HSE06+D3(BJ) predicts that interstitial H near the interface of amorphous HfO2 on monolayer WS2 (0.4 Å into the monolayer WS2 from interface 2, bonded to 1 O at charge +1, bonded to 1 Hf at charge -1) (remark: one site in one model; one charge is only metastable; this method missed its lab check) has a (+1/-1) charge transition level above the a-HfO2 VBM of 3.94 eV and an Ec − E(+1/-1), amorphous HfO2 of 1.61 eV.

hybrid DFT (HSE06) gives a-HfO2/a-In3GaZn2O8 interface with a nearby oxygen vacancy (4.4 Å into the amorphous HfO2 from interface 1, at a site bonded to 3 Hf) (remark: one site in one model; one charge is only metastable; the defect moves or rebonds away from this site; not converged with the cell's size; a lower structure may be missing; this method missed its lab check) a (+2/0) charge transition level above the a-HfO2 VBM of 4.67 eV and an Ec − E(+2/0), amorphous HfO2 of 0.88 eV.

TASK gives V_O with 2 added H near the a-HfO2/a-SiO2 interface (0.3 Å into the amorphous HfO2 from interface 1) (remark: one site in one model; the same calculation in HSE06 missed its lab check) a (+2/0) charge transition level above the a-HfO2 VBM of 2.36 eV and a (0/-2) charge transition level above the a-HfO2 VBM of 4.19 eV.

DFT (r2SCAN) gives interstitial H near the interface of amorphous HfO2 on amorphous Al2O3 (4.5 Å into the amorphous HfO2 from interface 2, bonded to 1 O at charge +1, bonded to 2 Hf at charge -1) (remark: one site in one model; a metastable level in HSE06; the H stays a proton, with its electrons on the stack's own atoms; the same calculation in HSE06 missed its lab check) a (+1/0) charge transition level above the a-HfO2 VBM of 3.95 eV.

hybrid DFT (HSE06) predicts that a-HfO2/a-InGaZnO4 interface with a nearby oxygen vacancy (1.4 Å into the amorphous InGaZnO4 from interface 1, at a site bonded to 1 Ga + 2 Zn) (remark: one site in one model; one charge is only metastable; the glass itself may hold the carrier; includes a wider rearrangement of the stack; the carrier is trapped on other atoms nearby; not converged with the cell's size; a lower structure may be missing; this method missed its lab check) has a (+2/0) charge transition level above the a-HfO2 VBM of 2.67 eV and an Ec − E(+2/0), amorphous HfO2 of 2.89 eV.

hybrid DFT (HSE06) gives a Si vacancy near the interface of HfO2 on Si(001) (1.7 Å into the Si from interface 1, the upper (001) face of Si against HfO2, at a site bonded to 4 Si) (remark: one site in one model; includes a wider rearrangement of the stack; not converged with the cell's size; this method missed its lab check) a (+1/-1) charge transition level above the a-HfO2 VBM of 3.18 eV and an Ec − E(+1/-1), amorphous HfO2 of 2.37 eV.

hybrid DFT (HSE06) gives F interstitial near the amorphous HfO2/amorphous InGa3Zn2O8 interface (0.1 Å into the amorphous HfO2 from interface 1, bonded to 1 Hf + 1 Zn at charge +1, bonded to 2 Hf + 1 Zn at charge -1) (remark: one site in one model; this method missed its lab check) a (0/-1) charge transition level above the a-HfO2 VBM of 0.71 eV and an Ec − E(0/-1), amorphous HfO2 of 4.85 eV.